r2SCAN+U predicts that SrFeTeO6 (#5) has a volume of 13.7 Å³/atom.

r2SCAN+rVV10 predicts that LaCuSb2 (P4/nmm) has a volume of 24.7 Å³/atom.

r2SCAN gives Ba4Cu2O7 (#65) a volume of 19.2 Å³/atom.

r2SCAN+rVV10 predicts that ordered ZnSnSb0.5P1.5 (#5) has a volume of 24.3 Å³/atom.

r2SCAN gives Chevrel phase ErMo6S8 a volume of 18.1 Å³/atom.

r2SCAN+rVV10 gives CuIn31P32 (#215) a volume of 25.2 Å³/atom.

r2SCAN gives Hg3BeSe4 (#121) a volume of 25.7 Å³/atom.

r2SCAN+rVV10 gives TcIr8 (#139) a volume of 14.1 Å³/atom.

r2SCAN predicts that CuMgVO4 (Cmcm) has a volume of 11.0 Å³/atom.

r2SCAN gives ScAlGe (#63) a volume of 17.9 Å³/atom.

r2SCAN+rVV10 predicts that Ge4SiS6 (#9) has a volume of 23.6 Å³/atom.

r2SCAN+rVV10 predicts that Hg3ZnSe4 (I-42m) has a volume of 27.2 Å³/atom.

r2SCAN+rVV10 predicts that Sc4PS2 (#63) has a volume of 18.5 Å³/atom.

r2SCAN predicts that MgAlO(PO4) (#58) has a volume of 11.5 Å³/atom.

PBE0 predicts that Al2MoO6 (P42/mnm) has a volume of 9.5 Å³/atom.

r2SCAN+rVV10 gives LiSi2As3 (#9) a volume of 21.1 Å³/atom.